Simulation summary

Formula, Symmetry, Method, Plasma energy [eV], Root mean square (RMS) electron velocity on the Fermi surface [×10⁵ m/s], ρ_0 × λ [×10⁻¹⁶ Ω m²], Lowest free-carrier plasma energy [eV], Largest principal plasma frequency [eV], ρ × λ (best axis) [×10⁻¹⁶ Ω m²]
monoclinic LaCa2SrTe4, No. 10, r2SCAN+rVV10, 2.94, 6.18, 35.4, 2.79, 3.10, 32.3